Computed values

1. Ge dangling bond backed by two Si and one Ge near the interface of SiO$_{2}$ on relaxed Si$_{0.75}$Ge$_{0.25}$(001), 0.9 Å into the Si0.75Ge0.25 from interface 1, total charge 0, reaction: Ge• + HF → Ge-F + H: r2SCAN+rVV10 (remark: one path at one site in one model; the released atom ends up bonded, not free; not checked against measurements) forward barrier 1.25 eV
2. regular Al-O bond near the interface of Al$_{2}$O$_{3}$ on As-terminated In$_{0.5}$Ga$_{0.5}$As(001), 1.0 Å into the amorphous Al2O3 from interface 1, the upper As-terminated (001) face of In0.5Ga0.5As against Al2O3, total charge 0, reaction: Al-O + HCl → Al-Cl + H-O: RPBE (remark: one path at one site in one model; the bonds that change differ from those named; an end point may not be fully relaxed; more than one step, with one saddle converged; the path dips below its start; not checked against measurements) forward barrier 1.11 eV